First-principles data

gas-phase dissociative ionization e⁻ + C2HF3 → CHF=CF⁺ + F + 2 e⁻, parent molecule: trifluoroethylene / PBE0-D3(BJ)//ωB97X-D3(BJ) (remark: a ground state's spin is unsure) / thermochemical threshold at 0 K: 15.21 eV
tungstenite (tungsten disulfide) (P63/mmc, hexagonal), arsenic at the tungsten position (As_{W}) / DFT-HSE06 (remark: a charge may not be stable; a further charge may be stable; this method missed its lab check) / lowest stable charge state: -1 e
decomposition of surface-bound MoOF3 to surface-bound MoOF2 and F on Mo(110) with 10.7 coadsorbed O atoms per nm², cell cross-section 1.12 nm^2 / rev-vdW-DF2 (remark: this method missed its lab check on clean surfaces' barriers; the layer rearranges into a higher form than its reference, and a lower one may exist; the layer has a lower arrangement that the search missed) / activation energy from the adsorbed reactant: 0.78 eV
4H-silicon carbide, interstitial tantalum atom (Ta_{i}) / DFT-HSE06 (remark: a lower state may be missing; spin-orbit coupling matters here, and is left out; less sure for a partly filled d or f shell; the host's gap may be too narrow; this method missed its lab check) / (3+/2+) CTL above the VBM: 1.11 eV / (3+/2+) CTL below the CBM: 2.03 eV / (2+/+) CTL above the VBM: 1.66 eV / (2+/+) CTL below the CBM: 1.47 eV / (+/0) CTL above the VBM: 2.36 eV / (+/0) CTL below the CBM: 0.78 eV
amorphous InZnO_x (In/Zn = 1/1), O atom (bonded to 2 In and 2 Zn; 3.19 Å from the defect) at interstitial H (charge +1; as a hydroxyl; nearest metals In at 2.3 Å, Zn at 2.5 Å, In at 2.6 Å, In at 2.6 Å and In at 2.9 Å) / LAK on r²SCAN geometries (remark: such values missed their lab check; a learned potential made the glass) / ¹⁷O quadrupolar coupling constant C_Q: 1.04 MHz
non-crystalline Al2O3 with 7.2 surface OH groups per square nanometer, reaction O-H* + MoO2Cl2 → O-MoO2Cl* + HCl at a full inhibitor layer of (dimethylamino)trimethylsilane (bound by SiMe3(NMe2) + H* → SiC3H9* + C2H7N; 2.7 per nm²), less one molecule per cell,, simulation cell cross-section 1.11 nm² / ωB97M-V//r²SCAN+rVV10 (remark: not checked against measurements; one patch of a glass that a learned potential made; the slab has a lower form) / transition-state energy relative to the separated reactants: -0.63 eV / activation barrier relative to the adsorbed state: 0.80 eV / energy of the adsorbed products relative to the separated reactants: -1.02 eV / E(separated products) − E(separated reactants): -0.80 eV
TiN(111) with θ(O) = 1 at the next N sites and θ(H) = 1/3 on top of the O, reaction O-H* + RuO4 → O* and (RuO4·H)*, simulation cell cross-section 0.93 nm² / rev-vdW-DF2//r²SCAN+rVV10 (remark: r2SCAN+rVV10 missed its lab check on barriers; includes a rearrangement of the surface) / activation barrier relative to the adsorbed state: 0.09 eV
SiO2 with an amorphous structure, one triplet O2 molecule, energetically preferred site in one glass model, centered 3.18 Å from the nearest atom of the unperturbed network, closest approach O–O at 3.11 Å / r²SCAN on r²SCAN+rVV10 geometries (remark: not checked against measurements; a learned potential made the glass; the search can miss sites where the gas takes an electron or reacts) / incorporation energy E_inc (free-gas reference, negative means bound): -0.13 eV
gas-phase dissociative ionization e⁻ + InMe(NMe2)2 → In(NMe2)2 + CH3⁺ + 2 e⁻ / B2GP-PLYP-D3(BJ)//ωB97X-D3(BJ) (remark: not checked against measurements) / thermochemical threshold at 0 K: 12.36 eV
monoclinic ZrO2 (P21/c), W on Zr's site, net spin 0 μB at charge +2 and 1 μB at charge +1 / DFT-r2SCAN (remark: such values missed their lab check) / relaxation energy in charge state +2, from the equilibrium geometry of charge state +1: 0.81 eV / electron–phonon coupling strength (Huang–Rhys factor) in charge state +2, from the geometry of charge state +1: 13 / ħΩ (charge +2, +2/+1 configuration coordinate): 52 meV / relaxation energy in charge state +1, from the equilibrium geometry of charge state +2: 0.82 eV / electron–phonon coupling strength (Huang–Rhys factor) in charge state +1, from the geometry of charge state +2: 14 / ħΩ (charge +1, +2/+1 configuration coordinate): 51 meV
the reaction CF3C(O)CC(CF3)O* → CC(CF3)O* + CF3CO* on Ir(111) / optB88-vdW//rev-vdW-DF2 (remark: not checked against measurements) / ΔE_rxn (species adsorbed separately): -0.11 eV
isolated neutral Ag–Bi atom pair, lowest electronic state found, head-on collision, vs. center-of-mass energy / scalar-relativistic ωB97M-V (remark: not checked against measurements) / closest-approach distance at 300 eV: 1.026 Å / closest-approach distance at 1000 eV: 0.768 Å / closest-approach distance at 3000 eV: 0.564 Å
2×1-reconstructed clean Si(001) surface at −3.0% biaxial in-plane strain, reaction P (second layer) + Si (top layer) → P (top layer) + Si (second layer) (direct exchange between the top two layers; the two bonded atoms swap places directly, with no adatom or vacancy to help), periodic surface cell, 2.22 nm² / transition-state theory on rev-vdW-DF2//r²SCAN+rVV10 (remark: not checked against measurements) / common logarithm of the reaction rate constant over the barrier (s⁻¹) at T = 400 °C: 5.4 / common logarithm of the reaction rate constant over the barrier (s⁻¹) at T = 600 °C: 7.2 / common logarithm of the reaction rate constant over the barrier (s⁻¹) at T = 800 °C: 8.4 / common logarithm of the reaction rate constant over the barrier (s⁻¹) at T = 1000 °C: 9.2
Si0.5Ge0.5(100)-(2×1), with one Cl on each dimer atom, recoil ejection of SiCl from the surface, kick along the outward normal to the group SiCl as a whole, which has 1 Si-Si and 2 Si-Ge bonds to the surface and whose Si lies 2.05 Å below the highest atom, 1.22 nm² cell at 0 K, one trajectory after a recoil of 7.958 eV / r²SCAN molecular dynamics / restoring force on SiCl at 125.78 fs: 0.52 eV/Å / restoring force on SiCl at 156.07 fs: 0.38 eV/Å / restoring force on SiCl at 190.86 fs: 0.20 eV/Å
bare Rh(111), surface Rh atom (bonded to 9 Rh, and to O of the adsorbate; 0.1 Å above the adsorbate-free surface's top heavy atom) beside intact adsorbed H2O2, coverage 1.01 per nm² / r²SCAN on r²SCAN+rVV10 geometries (remark: at best metastable, as a reacted form is lower) / ground-state q_Bader(Rh): 0.10 e / Bader charge on core-ionised Rh, counting the hole's positive charge: -0.02 e
Rh_1/α-MoO3(010) (adatom on the bare support), adsorption only, no surface reaction / DFT-PBEsol (remark: the same calculation in r2SCAN+rVV10 missed its lab check) / Eb = E_slab + E_atom − E_slab+atom: 4.23 eV
Al(CH3)3 + HOSiH2OSiH2OH → Al(OSiH2OSiH2OH)(CH3)2 + CH4 transition state (gas phase), singlet path; second reactant: a molecular model of a pair of neighbouring silanols; surface modeled: silica / ωB97X-D3(BJ) / r(H–C) for the bond being formed: 1.59 Å / Mayer bond order of the incipient H···C bond: 0.32
Al0.75Sc0.25N in the zinc blende structure with beryllium occupying 6.25% of the cation sites and compensating vacancies at 2.08% of the nitrogen sites, fully relaxed, single Al33Sc12Be3N47 SQS / HSE06 on r²SCAN+rVV10 geometries (remark: this method missed its lab check) / calculated VBM–CBM gap (counting any defect levels): 2.43 eV
sphalerite zinc selenide, germanium at the selenium position (Ge_{Se}) / r²SCAN with HSE06 band edges (remark: may be too deep; the host's gap may be too narrow) / (2+/+) CTL above the VBM: 0.33 eV / (2+/+) CTL below the CBM: 2.09 eV / (+/0) CTL above the VBM: 0.64 eV / (+/0) CTL below the CBM: 1.78 eV
AlN (aluminum nitride) (P63mc, hexagonal), IDB* configuration of the (10-10) inversion domain boundary, in-plane biaxial strain of −2% (negative = compressive) / DFT-r2SCAN (remark: not checked against measurements) / planar fault energy: 309 mJ/m²
reaction of Al(CH3CH(CH2)CH3)3Cl* with Rh(PF3)2* to give Al(CH3CH(CH2)CH3)2Cl* and Rh(CH3CH(CH2)CH3)(PF3)2* on the Al/Rh-terminated (110) surface of RhAl / rev-vdW-DF2 / stretched Al-C bond length in the TS geometry (bond breaking): 2.47 Å / carbon-rhodium distance in the activated complex (bond being formed): 2.47 Å / magnitude of the imaginary frequency at the transition state in the rigid-slab approximation: 205 cm^-1 / net adsorbate charge at the transition state from Bader analysis: -1.25 e / zero-point vibrational energy correction to the forward reaction barrier: 0.04 eV
MeSH adsorbed on bare Co(0001), coverage 1.19 per nm², reacted: split into CH3S (on Co) and H (on Co), 1 S-H bond opened / r²SCAN+rVV10 (remark: this method missed its lab check; other products may be lower) / adsorption energy with surface reaction, referenced to the gas-phase molecule (exothermic negative): -2.36 eV
diamond cubic silicon, gold-carbon pair (Au_{Si}–C_{Si}), total magnetic moment 1 μB for q = 0 and 2 μB for q = -1 / DFT-HSE06 (remark: the spin is unsure; such barriers missed their lab check, and real ones can be far lower) / ΔEb for electron capture, q = 0 (classical, from potential energy curves along the configuration coordinate): 0.35 eV / electron capture barrier from Marcus theory (initial charge state 0): 0.38 eV / Marcus-theory energy barrier to hole capture, initial charge -1: 0.54 eV
gaseous AlMe(nPr)⁻, singlet, anion of: methyl(propyl)aluminium / ωB97X-D3(BJ) / Hirshfeld charge of the aluminum atom: -0.19 e / net Hirshfeld charge on the Me ligand: -0.39 e / Hirshfeld charge on the propyl ligand: -0.43 e
gas-phase reaction SbMe2(nPr) → SbMe2 + nPr / a collision-limit estimate on CCSD(T)//PBE0-D3(BJ) (remark: not checked against measurements) / upper-bound log10 k(p→∞) at 200 °C, with k in s⁻¹: -7.0 / upper-bound log10 k(p→∞) at 300 °C, with k in s⁻¹: -2.4 / upper-bound log10 k(p→∞) at 400 °C, with k in s⁻¹: 0.9
isolated neutral Ne–Pb atom pair, lowest electronic state found, relative to the separated-atom limit / scalar-relativistic r²SCAN (remark: not checked against measurements; lacks spin-orbit coupling, which matters here) / interaction energy at a separation of 1.5 Å: 12.04 eV / interaction energy at a separation of 1.6 Å: 7.870 eV / interaction energy at a separation of 1.8 Å: 3.385 eV / interaction energy at a separation of 2 Å: 1.437 eV / interaction energy at a separation of 2.2 Å: 0.580 eV / interaction energy at a separation of 2.4 Å: 0.206 eV
amorphous In-Ga-Zn-O (In:Ga:Zn = 2:1:3), Zn atom (bonded to 4 O; 2.81 Å from the defect) at interstitial H (charge -1; as a hydroxyl; nearest metals Zn at 2.4 Å, Zn at 2.6 Å, In at 2.7 Å, In at 2.7 Å and Zn at 2.8 Å) / DFT-r2SCAN (remark: not checked against measurements; a learned potential made the glass; it may ionize in a larger cell; metals trap two of the electrons, and in HSE06 such forms are almost never as stable as charge +1; includes a lasting rearrangement of the glass; without the cell's charged background, about 0.2 eV higher per unit of positive charge; with the core hole its sign may differ) / initial-state ΔBE(Zn 1s) vs. the Zn mean in the defect-free film: 0.01 eV / initial-state zinc 1s core-electron binding energy minus that of the same atom without the defect: -0.19 eV
Si4O5N2 with an amorphous structure, one triplet O2 molecule, at one cell's bottleneck, in a ring of 7 Si, 2 N and 5 O atoms, centred 2.02 Å from the nearest atom of the undisturbed glass, closest contact O to N 2.32 Å / transition-state theory on r²SCAN+rVV10 (remark: not checked against measurements; a learned potential made the glass; the search can miss sites where the gas takes an electron or reacts; uncertain by an order of magnitude or more; a real film may be far more permeable) / decimal logarithm of the permeability P (mol m⁻¹ s⁻¹ Pa⁻¹) of that simulation cell in the dilute-gas limit at 25 °C: -51.0 / decimal logarithm of the permeability P (mol m⁻¹ s⁻¹ Pa⁻¹) of that simulation cell in the dilute-gas limit at 200 °C: -37.9 / decimal logarithm of the permeability P (mol m⁻¹ s⁻¹ Pa⁻¹) of that simulation cell in the dilute-gas limit at 400 °C: -31.3 / decimal logarithm of the permeability P (mol m⁻¹ s⁻¹ Pa⁻¹) of that simulation cell in the dilute-gas limit at 900 °C: -24.4
interface-adjacent O vacancy in the Al2O3/In0.5Ga0.5As(001) heterostructure with a cation-terminated In0.5Ga0.5As surface, 0.8 Å into the amorphous Al2O3 from interface 2, the lower cation-terminated (001) face of In0.5Ga0.5As against Al2O3, at a site bonded to 1 Al + 1 Ga + 1 In / DFT-HSE06 (remark: one site in one model; includes a wider rearrangement of the stack; a lower structure may be missing; this method missed its lab check; includes rebonding) / ΔQ (+2/0): 14.6 amu^½ Å
PtAl (P213, cubic), unsupported 0.34-nm-thick nanosheet with (110) faces, made, 6-atomic-layer slab, Al-terminated on both sides, unrelaxed spacing of 0.65 Å to the subsurface Al/Pt layer, T = 300 K, transport along [001] / DFT-r2SCAN (remark: not checked against measurements) / ballistic Landauer conductance per width: 4.88 G₀/nm / ballistic Landauer conductance per cross-sectional area G/A: 1.10 ×10¹⁵ S/m² / per-area ballistic conductance ratio (G/A)/(G/A)_bulk: 5.42 / (σ/τ)/(σ/τ)_bulk at equal constant τ: 6.71
low-density amorphous InGaZnO4 (5.24 g/cm³), O atom (neighbours Zn at 1.84 Å (which has 4 O), In at 2.09 Å (5 O), In at 2.14 Å (5 O); 2.79 Å from the defect) at an O vacancy (charge +2; the missing O was bonded to 1 Ga and 3 Zn; nearest metals Zn at 1.8 Å, Ga at 2.0 Å, Zn at 2.8 Å, Zn at 2.8 Å and In at 3.5 Å), convolved with a 1 eV broadening function, energies calibrated on the observed peak of ZnO / r²SCAN with a full core hole (remark: not checked against measurements; a learned potential made the glass; includes a lasting rearrangement of the glass) / O K-edge absorption cross section at the 1st of 3 peaks: 1.15 Mb / O K-edge absorption cross section at the 2nd of 3 peaks: 0.64 Mb / O K-edge absorption cross section at the 3rd of 3 peaks: 0.58 Mb
an adlayer of atomic Al on W(110), 1.14 nm² cell / rev-vdW-DF2 (remark: not checked against measurements; lies above a mixture of thinner and denser layers in rev-vdW-DF2) / ΔEf per adsorbate at 3.5 nm^-2 vs. Al(s), mean: -0.87 eV / ΔEf per adsorbate at 5.3 nm^-2 vs. Al(s), mean: -0.90 eV / ΔEf per adsorbate at 7.0 nm^-2 vs. Al(s), mean: -0.92 eV